[GGA-PBEsol] low-cristobalite SiO2(101) (single-silanol coverage: 4.9 nm⁻²), band of the O-H stretch of weakly hydrogen-bonded OH bonded to Si (the highest in wavenumber of 3 such; 2 modes per cell) at the reacting site after the step Zr-O-H* + HfCl4 → Zr-O-HfCl3* + HCl (earlier: ZrCl4 binds at O-H and loses Cl as HCl, then H2O replaces the grafted group's Cl with OH, releasing HCl (three times)), lateral cell size 1.6 nm² (remark: not checked against measurements; the product may have lower forms; rough, from few k-points): infrared band strength per cell, summed over the two in-plane axes = 540 km/mol